[GGA-PBEsol] ordered Sn₀.₅Ge₀.₅O₂ (Pnc2): atomic volume = 11 Å³ per atom
[r²SCAN] CaGeZn (P6₃mc), under 0.5 GPa (remark: doubtful: it relaxed to a cell whose proportions differ from the given one's by over 8%): atomic volume = 21 Å³ per atom
[DFT-LDA] ordered BaMgSe₀.₅S₁.₅ (Pmm2): atomic volume = 25 Å³ per atom
[GGA-PBEsol] AuPd5As (P4/mmm): atomic volume = 16 Å³ per atom